A surface W atom (bonded to H and 10 W; level with the adsorbate-free surface's top heavy atom) beside intact adsorbed SiMe3(NEt2) on bare W(110) (coverage 0.88 per nm²) was studied in PBEsol ΔSCF on r2SCAN+rVV10 geometries (remark: its lab check passed, but had no case like this), where its core-level W 4f7/2 binding energy (from the Fermi level, calibrated to one measured line) equals 31.17 eV and its core-level W 4f7/2 binding-energy shift (relative to the substrate's own line) equals -0.22 eV.

Within r2SCAN+rVV10, the band of the O-H stretch of hydrogen-bonded OH bonded to Ga (one mode per cell) at the reacting site before the step O-ZrCl3* + H2O → O-ZrCl2(OH)* + HCl (earlier: ZrCl4 binds at O-H and loses Cl as HCl) on a-InGaZnO4 (6.9 OH/nm²) (simulation cell of 1.2 nm²) (remark: such values missed their lab check in r2SCAN+rVV10; one small patch, and a learned potential made the glass; other bonds also changed, which the equation doesn't show; rough for a hydrogen-bonded group) is found to have an anharmonic wavenumber (Morse estimate) of 3448 cm-1.

The reaction O-Zr(C5H5)(NMe2)2* + O3 → O-Zr(C5H5)(NMe2)(NMeCH2-OOOH)* (oxidant's insertion; following O-H* + ZrCp(NMe2)3 → O-Zr(C5H5)(NMe2)2* + HNMe2; the grafted Zr is bonded to one O of the surface) on α-cristobalite SiO2(101) with single silanols (one OH per surface Si) at 4.9 per nm² (surface supercell of 1.63 nm²) was studied in RPBE//r2SCAN+rVV10 (remark: not checked against measurements; a higher saddle may lie on the way; a lower path may exist; one determinant describes ozone poorly), where its transition-state energy (relative to the separated reactants) equals -0.18 eV and its reverse barrier equals 1.42 eV.

A Zn atom (with a share of the trapped electrons; neighbours O at 1.98, 2.01 and 2.09 Å; nearest metal Ga at 2.46 Å; 1.54 Å from the defect) at an O vacancy (charge 0; the missing O was bonded to 1 Ga and 2 Zn; nearest metals Ga at 1.5 Å, Zn at 1.5 Å, Zn at 1.9 Å, Ga at 3.0 Å and Zn at 3.3 Å) in amorphous oxide of Ga and Zn in the atomic ratio 1:2 was studied in r²SCAN (remark: a learned potential made the glass), where its gain of s electrons in the atom's sphere (relative to the same atom without the defect) equals 0.05.

The recoil ejection of F from the surface of initially bare cubic TaN(100), then modified (N replaced by 3 F: 2.6 per nm²) (F knocked outward at 0° to the surface normal, no atom higher, 1 F-Ta bond to the substrate, 0.77 nm² supercell at 0 K) was studied in r2SCAN+rVV10 on r2SCAN geometries (remark: not checked against measurements; r2SCAN probably overstates the slab's magnetism), where its frozen-atom removal energy (to take neutral F far away with every atom frozen) equals 6.15 eV.

the reaction RuCl2(CO)3* → RuCl2(CO)2* + CO* on Al-terminated RuAl(100) precovered with 5.6 CH3 per nm² (1.07 nm² cell) was studied in rev-vdW-DF2 (remark: this method missed its lab check on clean surfaces' barriers; the layer rearranges into a higher form than its reference, and a lower one may exist; it binds differently on the clean surface), where its energy of the transition state less that on the clean surface, both relative to the gas equals 2.05 eV.

A Mn_Ti center in rutile (titanium dioxide) (charge -2, spin 5/2, about D2h symmetry) was studied in HSE06, where its net spin on all the Mn atoms equals 4.51 electrons, its net spin on all the O atoms equals 0.22 electrons and its net spin on all the Ti atoms equals 0.27 electrons.

Within r2SCAN+rVV10, the reaction Si-O + CH3OH → Si-OCH3 + H-O of one molecule with one Si-O bond in porous organosilicate glass (SiCOH) with a CH3:Si ratio of 2:3 (Si27C18O45H54 model) (one site chosen for a low-lying TS, d(Si–O) = 1.61 Å, ∠Si–O–Si = 148°, 4 O on the attacked Si, 2 Si on the leaving O) (remark: this method missed its lab check on reaction energies; the glass is a bond-switching model) is found to have a free energy of reaction (each gas at 1 bar, 25 °C) of 0.30 eV, a free energy of reaction (each gas at 1 bar, 400 °C) of 0.95 eV and a free energy of reaction (each gas at 1 bar, 900 °C) of 1.76 eV.

the gas-phase Rh(hfac)(CO)2 + CH3CH2I oxidative addition yielding Rh(C2H5)(hfac)I(CO)2 (hfac: hexafluoroacetylacetonate) was studied in transition-state theory with Eckart tunneling on PBE0-D3(BJ)//ωB97X-D3(BJ) (remark: the same calculation in ωB97M-V missed its lab check on rates; may be far slower at low pressure; backside and radical paths weren't searched), where its log10 of the rate constant in cm³ molecule⁻¹ s⁻¹ (100 °C, high-pressure limit) equals -33.3, its log10 of the rate constant in cm³ molecule⁻¹ s⁻¹ (200 °C, high-pressure limit) equals -29.5, its log10 of the rate constant in cm³ molecule⁻¹ s⁻¹ (300 °C, high-pressure limit) equals -27.0 and its log10 of the rate constant in cm³ molecule⁻¹ s⁻¹ (400 °C, high-pressure limit) equals -25.2.

An O atom (bonded to 4 Zn; 3.69 Å from the defect) at an O vacancy (charge 0; the missing O was bonded to 1 Ga and 2 Zn; nearest metals Zn at 1.6 Å, Zn at 1.6 Å, Ga at 1.6 Å, Zn at 3.2 Å and Zn at 3.4 Å) in amorphous oxide of Ga and Zn in the atomic ratio 1:5 was studied in r²SCAN (remark: not checked against measurements; a learned potential made the glass; with the core hole its sign may differ), where its initial-state O 1s binding-energy shift (relative to its element's mean in the defect-free film) equals 0.26 eV and its initial-state O 1s binding-energy shift (relative to the same atom without the defect) equals -0.08 eV.

A Si atom (bonded to 4 O at 1.61 to 1.64 Å; 6.1 Å from the defect's centre; 1.1 Å into the amorphous SiO2 from the interface) at an O vacancy with added H (charge +3; 0.6 Å into the amorphous InGaZnO4 from the interface) in a stack of amorphous InGaZnO4 with an amorphous SiO2 overlayer (model #2) was studied in HSE06 ΔSCF (remark: atoms' shifts narrowly missed their lab check; one small model of the interface; includes a wider rearrangement of the stack; atoms move off their sites; the passivant doesn't stay bonded at the defect; the frozen core made Si's shifts 12% too large in test molecules), where its core-level Si 2p binding-energy shift (relative to the same atom without the defect) equals 0.94 eV.

Within r²SCAN, an H at an O vacancy site in amorphous In W oxide with In and W in the atomic ratio 5:1 (In–H configuration (1.75 Å), 2.51 Å between H and the closest O, charge state q = -1) (remark: a learned potential made the glass; this method's wavenumbers just missed their lab check) is found to have a highest harmonic wavenumber of H of 1691 cm-1 and a Bader charge of H of -0.41 e.

Within PBEsol ΔSCF on HSE06 geometries, an O atom (bonded to 2 Ge at 1.69 to 1.88 Å with an angle of 122°; 1.9 Å from the defect's centre; 5.3 Å into the amorphous GeO2 from the interface) at a Ge dangling bond (backed by three O) (charge -1; 3.4 Å into the amorphous GeO2 from the interface) in a stack of GeO2 on (001)-oriented Ge (remark: atoms' shifts narrowly missed their lab check; one small model of the interface) is found to have a core-level O 1s binding-energy shift (relative to the same atom without the defect) of -1.79 eV, an initial-state part of the O 1s shift (relative to the same atom without the defect) of -1.38 eV and a final-state (screening) part of the O 1s shift (relative to the same atom without the defect) of -0.41 eV.

SiH3Cl* → SiH2Cl* + H* on Br-precovered, Si-terminated Mo3Si(110) (7.4 Br/nm²) (A = 1.35 nm²) was studied in RPBE//rev-vdW-DF2 (remark: not checked against measurements), where its reaction energy (each species adsorbed separately) equals 1.28 eV.

the La-on-Si substitutional center near the interface of SiO2 with the polar basal planes of 4H-SiC (SiO2 on carbon-face (000-1) 4H-SiC, site in the SiC 0.9 Å away from interface 2, with 4 nearest-neighbour C) was studied in HISS (remark: one site in one model; shallow levels aren't counted; includes a wider rearrangement of the stack; its depth differs with its charge), where its stable charge with the Fermi level at the VBM of 4H-SiC equals 1 e and its stable charge with the Fermi level at the CBM of 4H-SiC equals -3 e.

Within PBEsol, the band of the bend of CH bonded to two C and Pt (the 5th highest in wavenumber of 6 such; one mode per cell) at the reacting site after the step Pt(MeCp)Me3 → C9H15Pt* + H* (Pt(MeCp)Me3 dissociates at a C-H bond of the ring's methyl) on (2×2)-O/Ir(111), 0.25 ML in fcc hollow sites (simulation cell of 1.0 nm²) (remark: not checked against measurements; the product may have lower forms) is found to have an infrared intensity (per cell, field normal to the surface) of 0.0 km/mol.

Within PBEsol ΔSCF on r2SCAN+rVV10 geometries, an F atom (in C4F6; bonded to C; F-C 1.34 Å; one of 3 alike) of reacted hexafluorobutadiene (inserted into a surface Ge-Si bond) on Si0.5Ge0.5(100)-(2×1), with one H on each dimer atom (coverage 0.82 per nm²) (remark: not checked against measurements; one random arrangement of the alloy; other products may be lower) is found to have a core-level F 1s binding-energy shift (relative to F bonded to C in gaseous C4F6, a weighted mean over 6 such atoms) of -2.06 eV.

Within LC-ωPBE-D3(BJ)/SMD//B3LYP-D4, the silicon nitride wet-etch step in which aqueous H3O⁺ breaks the Si-N bond of the model cluster Si(NH2)3-NH2 by acid hydrolysis (1 M etchant, 4 more waters treated explicitly, associative channel, distinct from the lowest-lying path found) (remark: this method missed its lab check; a structure keeps a stray imaginary mode; ωB97M-V's Si-N barriers are far below those from measured etch rates) is found to have a Gibbs energy barrier at 25 °C (largest rise from the reactants or any minimum reached first) of 41.3 kJ/mol.

A surface Hf atom (bonded to 6 O, and to O of the adsorbate; 1.2 Å below the adsorbate-free surface's top heavy atom) beside intact adsorbed HCOOH on clean monoclinic HfO2(001) slab (adsorbate coverage of 0.95 per nm²) was studied in r2SCAN+rVV10 (remark: the surface is metastable, as it has a lower form; at best metastable, as a reacted form is lower; a bond of the surface opens), where its shortest bond length Hf-O equals 1.99 Å, its longest bond length Hf-O equals 2.31 Å and its bond length Hf-O (to the adsorbate) equals 2.28 Å.

An Ag_Zr center in monoclinic zirconia (space group #14) (charge 0, spin 1/2, about C1 symmetry, nucleus: O with 3 Zr at 2.08 to 2.18 Å, 2.7 Å from the atom with the most spin) was studied in PBEsol on HSE06 geometries (remark: a lower, rearranged state exists), where its isotropic ¹⁷O hyperfine coupling a equals -2.42 MHz, its axial ¹⁷O hyperfine coupling b (A∥ = a + 2b) equals -5.76 MHz, its quadrupole coupling eQVzz/h of ¹⁷O equals 0.92 MHz and its net spin on the atom (in its Voronoi cell) equals 0.036 electrons.

The (Va_Al–O_i) defect complex in intermetallic Cu2Al3 (space group #164) (V_Al on the 1a site) was studied in r²SCAN (remark: only metastable, as the same atoms are lower as a pair), where its relaxation volume (180-site supercell) equals 2.8 Å³, its distance from the defect atom to the nearest Al atom equals 1.81 Å, its distance from the O defect atom to the center of the vacant site equals 2.40 Å and its Bader charge of the O defect atom equals -1.79 e.

The reaction O-H* + O-Ti(NMe2)3* → (O)2Ti(NMe2)2* + HNMe2 (later ligand exchange; following O-H* + Ti(NMe2)4 → O-Ti(NMe2)3* + HNMe2; the grafted Ti is bonded to one O and one OH of the surface) on hydroxylated hexagonal La2O3(0001), with 10.0 OH per nm² (1.20 nm² cell) was studied in HSE06-D3(BJ)//r2SCAN+rVV10 (remark: not checked against measurements; other bonds change too), where its reaction energy (to the separated products) equals 0.00 eV.

a shorted capacitor of polar (Pca21) Hf0.5Zr0.5O2 (111) between Pt(111) electrodes (6 cation planes thick, ordered alloy, fcc Pt strained to fit the film, abrupt single-domain model, polarization counted from cubic fluorite, with 1/2 N added for each outermost cation at its top interface, polarized away from the top interface) was studied in r2SCAN+rVV10 (remark: not checked against measurements; an electrode reconstructed; an electrode reconstructed in the reference capacitor; includes any change in the interface's reconstruction), where its energy change from the stoichiometric interface (relative to N2 at 0 K, uncorrected) equals 1.05 eV per N added.

Within HSE06 on r2SCAN geometries, an O atom (neighbours Zn at 2.02 Å (which has 3 O), Zn at 2.05 Å (4 O), Zn at 2.08 Å (4 O), Zn at 2.11 Å (4 O), Zn at 2.17 Å (4 O); 2.75 Å from the defect) at an O vacancy (charge 0; the missing O was bonded to 4 Zn; nearest metals Zn at 1.7 Å, Zn at 1.8 Å, Zn at 1.9 Å, Zn at 2.1 Å and Zn at 3.2 Å) in amorphous oxide of In and Zn in the atomic ratio 1:5 (remark: such values missed their lab check; a learned potential made the glass; it may ionize in a larger cell) is found to have a quadrupole coupling C_Q of ¹⁷O of 2.21 MHz and a field-gradient asymmetry η of 0.36.

lateral Bi diffusion within the coincidence-lattice interface of Rh(111) on Ti-terminated TiN(111) (16:13 coincidence cell, rotation angle 13.9°, TiN strained by -0.4% and -0.4%) was studied in r²SCAN (remark: this method missed its lab check; an idealized interface), where its activation energy including any defect formation (along [-101]) equals 2.98 eV, its activation energy including any defect formation (along [1-21]) equals 2.98 eV, its activation energy in the easiest direction minus the bulk's equals -0.20 eV and its activation energy in the easiest direction minus the bulk's, plus the segregation energy equals -0.64 eV.

the gas-phase reaction Ru(CO)4(CNMe) → Ru(CO)4 + CNMe (CNMe: methyl isocyanide) was studied in a collision-limit estimate on r2SCAN-D4//PBE0-D3(BJ) (remark: not checked against measurements), where its log10 of an upper bound on the high-pressure rate constant in s⁻¹ (200 °C) equals -0.1, its log10 of an upper bound on the high-pressure rate constant in s⁻¹ (300 °C) equals 3.1 and its log10 of an upper bound on the high-pressure rate constant in s⁻¹ (400 °C) equals 5.4.

Within r²SCAN, interstitial H near the interface of non-crystalline SiO2 on β-Ga2O3(-201) (on the a-SiO2 side, 1.6 Å from interface 2, bonds: 1 O at charge +1, 1 Ga at charge -1) (remark: one site in one model; one charge is only metastable; the H stays a proton, with its electrons on the stack's own atoms; not converged with the cell's size; its depth differs with its charge; the same calculation in HSE06 missed its lab check) is found to have a transition level above valence band of β-Ga2O3 (+1/0) of 4.73 eV.

The band of the in-plane vibration of H bonded to three Mo (the lower in wavenumber of 2 such; one mode per cell) at the reacting site after the step H2S → SH* + H* (H2S dissociates at a bond to H) on (2×1)-O on Mo(110), 0.5 ML, threefold hollow adsorption (simulation cell of 1.1 nm²) was studied in r2SCAN+rVV10 (remark: not checked against measurements; the product may have lower forms), where its infrared intensity (per cell, field normal to the surface) equals 0.1 km/mol.

An O atom (bonded to 2 In and 2 Ga; 2.98 Å from the defect) at an O vacancy holding one H (charge -1; as H on metal; the missing O was bonded to 1 In, 1 Ga and 1 Zn; nearest metals Zn at 1.7 Å, Ga at 1.9 Å, In at 2.6 Å, Ga at 3.0 Å and Ga at 3.4 Å) in non-crystalline In–Ga–Zn oxide with [In]:[Ga]:[Zn] = 1:2:1 was studied in r²SCAN (remark: not checked against measurements; a learned potential made the glass; it may ionize in a larger cell; metals trap two of the electrons, and in HSE06 such forms are almost never as stable as charge +1; without the cell's charged background, about 0.2 eV higher per unit of positive charge; with the core hole its sign may differ), where its initial-state O 1s binding-energy shift (relative to its element's mean in the defect-free film) equals 0.10 eV and its initial-state O 1s binding-energy shift (relative to the same atom without the defect) equals -0.10 eV.

Within HSE06, the (Zn_Sn–Nb_Sn) defect complex in cassiterite (tin dioxide) (charge 0, spin 1/2, about Cs symmetry, nucleus: Sn with 6 O at 2.05 to 2.07 Å, 4.8 Å from the atom with the most spin, mean of 2 alike) (remark: the isotropic part lacks core polarization) is found to have an isotropic ¹¹⁹Sn hyperfine coupling a of 12.3 MHz and an axial ¹¹⁹Sn hyperfine coupling b (A∥ = a + 2b) of -0.81 MHz.

C absorbed interstitially just beneath the Ti5Si3(0001) surface with Si/Ti termination (C in its lowest-energy position at depths up to 2.15 Å, 2.1 atoms nm⁻²) was studied in rev-vdW-DF2, where its vibrational frequency of C in the fixed host (lowest of three modes) equals 514 cm⁻¹, its vibrational frequency of C in the fixed host (middle of three modes) equals 568 cm⁻¹ and its vibrational frequency of C in the fixed host (highest of three modes) equals 571 cm⁻¹.

Within r2SCAN+rVV10, the band of the antisymmetric Si-H stretch of SiH2 bonded to Cl and Ge (one mode per cell) at the reacting site after the step SiH3Cl(g) → SiH2Cl* + H* (at neighbouring atoms of two dimers in one row (bare Si and bare Ge)) on pristine Si(001)(2×1) (simulation cell of 2.4 nm²) (remark: the product may have lower forms) is found to have a harmonic wavenumber of 2228 cm-1, an anharmonic wavenumber (Morse estimate) of 2149 cm-1 and a harmonic wavenumber with D in place of H of 1612 cm-1.